Calculated properties

With HSE06 on r2SCAN geometries, we obtain for an O atom (neighbours Ga at 1.84 Å (which has 4 O), Ga at 1.91 Å (5 O), Ga at 1.93 Å (3 O); 2.57 Å from the defect) at an O vacancy with one H 2.4 Å away (charge 0; as H on metal; the missing O was bonded to 2 In and 1 Ga; the metals nearest to the vacant site are Ga at 1.7 Å, In at 2.0 Å, In at 2.6 Å, In at 3.1 Å and Ga at 3.5 Å) in a-In-Ga-O (cation ratio In:Ga = 1:2) (remark: not checked against measurements; a learned potential made the glass; this form is never the stable one in HSE06) an isotropic ¹⁷O hyperfine coupling of -59.7 MHz, a principal ¹⁷O hyperfine value (smallest in size) of -49.9 MHz, a principal ¹⁷O hyperfine value (middle in size) of -50.1 MHz and a principal ¹⁷O hyperfine value (largest in size) of -79.1 MHz. With RPBE//rev-vdW-DF2, we obtain for SiH3Cl on Si-terminated tetragonal MoSi2(112) in the presence of preadsorbed bromine (6.5 × 10¹⁴ atoms/cm²) (1.24 nm² of surface per periodic cell) (remark: the same calculation in rev-vdW-DF2 missed its lab check on clean surfaces; the surface itself rearranges; the layer has a lower arrangement that the search missed) an adsorption energy (negative if bound) of 0.30 eV and a change in adsorption energy from the clean surface (positive if weaker) of 0.16 eV. Calculations on Au on In's site in bixbyite In2O3 [Ia-3] (charge +1, spin 1/2, on the In site with 6 O at a mean 2.18 Å, about Ci symmetry, nucleus: In with 6 O at 2.13 to 2.23 Å, 3.87 Å from the atom with the most spin, mean of 2 alike) with PBEsol on HSE06 geometries (remark: this charge is never the stable one) yield a net spin on the atom (in its Voronoi cell) of 0.004 electrons. Calculations on an O atom (bonded to 2 Ga at 1.81 to 1.91 Å and 1 Zn at 1.94 Å; 2.7 Å from the defect's centre; 2.3 Å into the amorphous In3GaZn2O8 from the interface) at an O vacancy with added NH (charge +3; spin moment 1 μB; 1.0 Å into the amorphous In3GaZn2O8 from the interface) in a stack of a-Al2O3 on a-In3GaZn2O8 with PBEsol ΔSCF on HSE06 geometries (remark: atoms' shifts narrowly missed their lab check; one small model of the interface; the mean of any spin-split line; includes a wider rearrangement of the stack; atoms move off their sites) yield a core-level O 1s binding-energy shift (relative to the mean line inside the amorphous In3GaZn2O8 without the defect) of 0.69 eV. With r2SCAN ΔSCF on r2SCAN+rVV10 geometries, we obtain for a Zn atom (in C2H5Zn; bonded to C, and to 2 Cl of the surface) of reacted ZnEt2 (split into C2H5ClZn (with Cl from the slab, on Cl) and C2H5 (on Ge)) on Cl-terminated Si0.5Ge0.5(100)-(2×1) (one Cl per dimer atom) (θ = 0.82 nm⁻²) (remark: not checked against measurements; one random arrangement of the alloy; other products may be lower) a core-level Zn 2p3/2 binding-energy shift (relative to Zn bonded to 2 C in gaseous ZnEt2) of -0.43 eV, an initial-state part of the Zn 2p3/2 shift (relative to Zn bonded to 2 C in gaseous ZnEt2) of 1.10 eV and a final-state (screening) part of the Zn 2p3/2 shift (relative to Zn bonded to 2 C in gaseous ZnEt2) of -1.53 eV. Calculations on molybdenum interstitial in amorphous Y2O3 (total charge +2, EF halfway between the band edges, sample mean over cells with the metal at each cell's lowest-energy site) with r2SCAN+rVV10 on r2SCAN geometries (remark: not checked against measurements; a learned potential made the glass; an electronic state is unsure; the glass settled further in some cells) yield a solution energy (against bulk Mo) of 1.16 eV and a solution energy (against a free Mo atom) of -4.82 eV. Calculations on the reaction Hf(cyclo[CCHCHCHCH])Cl3* → HfCl3* + cyclo[CCHCHCHCH]* on Si-terminated HfSi(210) (axes b < c < a) with rev-vdW-DF2 (remark: this method missed its lab check; an adsorbate's ring lies on the surface, and has nearly left its metal; the saddle has no imaginary mode on a rigid slab) yield an activation barrier from the adsorbed reactant of 0.32 eV. Calculations on Si on C's site next to interstitial O in 4H-SiC [P63mc] (4H polytype, charge -2, on the C site with 4 Si at 1.88 to 1.90 Å, atom: C with 4 Si at 1.80 to 1.95 Å and 1 O at 2.33 Å, 2.3 Å from the defect) with r2SCAN ΔSCF (remark: such values missed their lab check) yield a core-level C 1s binding-energy shift (relative to the same site in the perfect crystal) of -1.51 eV, a core-level C 1s binding-energy shift (relative to the mean over C's sites in the perfect crystal) of -1.49 eV, an initial-state part of the C 1s shift (relative to the same site in the perfect crystal) of -1.46 eV and a final-state (screening) part of the C 1s shift (relative to the same site in the perfect crystal) of -0.05 eV. Calculations on an interstitial Cl atom in TiC (titanium(IV) carbide) [Fm-3m] (minimum-energy configuration, Cl uptake from Cl2 gas) with r2SCAN+rVV10 on rescaled r2SCAN geometries (remark: not checked against measurements; the lowest interstitial has a host atom off its site, which may take a high barrier to reach) yield a solution energy (without zero-point energy) of 3.59 eV and a solution energy (with zero-point energy from r2SCAN) of 3.64 eV. With rev-vdW-DF2 with HSE06 band edges, we obtain for a Te substitutional on S in zinc-blende ZnS [F-43m] (chemical potentials referenced to the elemental phases) (remark: not checked against measurements) a formation energy with Fermi level in mid gap of 1.44 eV and a most stable charge with Fermi level in mid gap of 0.00 e. Calculations on the elementary step BH3(ad) → BH2(ad) + H(ad) on acac-modified Mo(110) (ligand density 2.3 nm⁻²) (1.75 nm² cell, acac: acetylacetonate) with harmonic transition-state theory on rev-vdW-DF2 (remark: this method missed its lab check on clean surfaces' barriers; the layer has a lower arrangement that the search missed; the barrier may be too high, as the path starts above the reactants' lowest state; any barrier to entering the layer is left out) yield a log10 of the reaction probability per collision from the gas (300 °C, if the layer doesn't block it) of 0.0. Calculations on a La substitutional on Zr in monoclinic zirconium(IV) oxide (total magnetic moment 2 μB for q = +1 and 1 μB for q = 0) with r2SCAN + one-dimensional multiphonon theory with HSE06 coupling (remark: the same atoms are lower as another defect; one charge would lose its carrier to a band; the host also self-traps holes; from an extrapolated curve; such values missed their lab check badly, and real capture can be far faster) yield a direct multiphonon capture cross-section at 300 K (hole capture at charge 0) of 6.5e-18 cm². Calculations on the decomposition of surface-bound CH2OH to surface-bound CHOH and H on Si-terminated ZrSi2(021) (c < a < b) with optB88-vdW//rev-vdW-DF2 (remark: the same calculation in rev-vdW-DF2 missed its lab check) yield an activation barrier from the adsorbed reactant of 1.23 eV. Calculations on a Cl atom (bonded to As and In of the surface) of reacted ClF3 (split into Cl (on As and In), F (on Ga), F (on In) and F (on Ga and In)) on bare In0.5Ga0.5As(110) surface (θ = 0.69 nm⁻²) with PBEsol ΔSCF on r2SCAN+rVV10 geometries (remark: its lab check passed, but had no case like this; the alloy is an ordered stand-in; other products may be lower) yield a core-level Cl 2p3/2 binding energy (from the vacuum level of the adsorbate-free surface, calibrated to one measured line) of 203.70 eV. With ωB97M-V/C-PCM//B3LYP-D4, we obtain for the aqueous reaction Ti(OH)3-OSi(OH)3 + HF (Ti–O cleavage, Ti silicate cluster model) (3 added explicit waters, c(etchant) = 1 mol/L, via initial addition of the new group to the metal) (remark: this method missed its lab check; the change with temperature is unreliable; the metal has fewer neighbors than in many solids, so may react far more easily than its film; the metal may hold too few waters; ωB97M-V's barriers on metals are below measured ones; forms with a further bridge, which can be much lower, were left out) a log10 of the Eyring rate per bond in s⁻¹ (80 °C, 1 mol/L of etchant) of 4.2. With rev-vdW-DF2, we obtain for the reaction Al(CH3)(Cp)* → Al(CH3)* + (Cp)* on Al-terminated NiAl(100) (remark: this method puts whole depositions too far uphill; an adsorbate's ring lies on the surface, and has nearly left its metal) a reaction energy (each species adsorbed separately) of -1.12 eV. Calculations on a C atom (bonded to H and 2 C, and to Ta of the surface; C-C 1.49 Å, C-surface Ta 2.29 Å; one of 2 alike) of intact adsorbed benzene on clean (100) facet of the cubic polymorph of TaN (distorted structure) (θ = 0.65 nm⁻²) with RPBE ΔSCF on r2SCAN+rVV10 geometries (remark: not checked against measurements; the thin slab distorts; the surface is metastable, as it has a lower form; the slab is probably too thin, so it may be 0.4 eV off) yield a core-level C 1s binding-energy shift (relative to C bonded to H and 2 C in gaseous C6H6, after adding the adsorbate-free surface's work function) of -2.87 eV. Calculations on a surface Y atom (bonded to 5 O, and to Cl of the adsorbate; 1.4 Å below the adsorbate-free surface's top heavy atom) beside reacted MoO2Cl2 (split into ClMoO2 (on O and Y) and Cl (on Y)) on fluorinated bixbyite Y2O3(111) slab with 3.1 bridge-site F atoms per nm² of surface (θ = 0.52 nm⁻²) with PBEsol ΔSCF on r2SCAN+rVV10 geometries (remark: its lab check passed, but had no case like this; its calibration, in a metal, may not carry over; other products may be lower; less sure for a transition metal in a compound) yield a core-level Y 3d5/2 binding energy (from the vacuum level of the adsorbate-free surface, calibrated to one measured line) of 161.27 eV. With r2SCAN-D4/SMD//B3LYP-D4, we obtain for HF-mediated Ge–O bond scission in the GeO2 model cluster Ge(OGeH3)2(OH)-OGeH3 in water (extra explicit waters: 3, etchant: 1 M, mechanism: associative) (remark: this method missed its lab check) a Gibbs energy of the reactant complex relative to the separated reactants (25 °C) of 6.5 kJ/mol, a Gibbs energy of the first transition state relative to the separated reactants (Ge-F forms, 25 °C) of 34.9 kJ/mol, a Gibbs energy of the first intermediate relative to the separated reactants (adduct, 25 °C) of 9.2 kJ/mol, a Gibbs energy of the second transition state relative to the separated reactants (H transfer, 25 °C) of 14.9 kJ/mol, a Gibbs energy of the second intermediate relative to the separated reactants (adduct, 25 °C) of 3.2 kJ/mol and a Gibbs energy of the third intermediate relative to the separated reactants (adduct, 25 °C) of 7.5 kJ/mol. With rev-vdW-DF2 on r2SCAN+rVV10 geometries, we obtain for a single F atom on free-standing graphene with a 5-7-7-5 (Stone-Wales) defect (remark: r2SCAN+rVV10 missed the one such barrier measured; bonds of the sheet break open; the atom probably desorbs more easily than it passes; partly strain, at r2SCAN+rVV10's lattice constant) a barrier to pass through the sheet from where it lands of 5.66 eV. With HSE06-D3(BJ)//r2SCAN+rVV10, we obtain for the reaction O-H* + WF6 → O-WF5* + HF (first ligand exchange) on AlN(10-10), outermost Al atoms each bonded to one OH, outermost N atoms each bonded to one H (cell cross-section 0.93 nm² parallel to the surface) (remark: not checked against measurements; other bonds change too) an adsorption energy before reaction (negative if bound) of -1.24 eV. With HSE06-D3(BJ)//r2SCAN+rVV10, we obtain for a neutral As atom on N's site in clean AlN(0001)-(2×2) surface with Al adatoms (calculated in a cell of 1.00 square nanometers) (remark: r2SCAN+rVV10 missed its lab check; includes a rearrangement of the surface) a segregation energy from the sixth atomic layer to the second atomic layer (negative if favourable) of -2.69 eV and a segregation energy from the sixth atomic layer to the fourth atomic layer (negative if favourable) of -0.73 eV. Calculations on Al on Si's site next to B on Si's site in HfSiO4 [I41/amd] (in its lowest form at each charge) with r2SCAN (remark: not checked against measurements) yield a relaxation volume (charge 0) of 3.1 Å³, a slope of the formation energy with tensile biaxial strain in the (001) plane (charge 0) of -1 meV/%, a slope of the formation energy with tensile strain under uniaxial stress along [100] (charge 0, minimum over orientations) of -56 meV/% and a slope of the formation energy with tensile strain under uniaxial stress along [100] (charge 0, maximum over orientations) of 56 meV/%. Calculations on a Mg substitutional on Al next to a Mg substitutional on Al in theta-aluminum(III) oxide (charge 0, spin 1, on the Al site with 6 O at a mean 1.93 Å and the Al site with 6 O at a mean 1.93 Å, about Ci symmetry, nucleus: Mg with 6 O at 1.96 to 2.13 Å, part of the defect, 2.13 Å from the atom with the most spin, mean of 2 alike) with HSE06 (remark: the isotropic part lacks core polarization) yield an isotropic ²⁵Mg hyperfine coupling a of 0.97 MHz and an axial ²⁵Mg hyperfine coupling b (A∥ = a + 2b) of -0.16 MHz.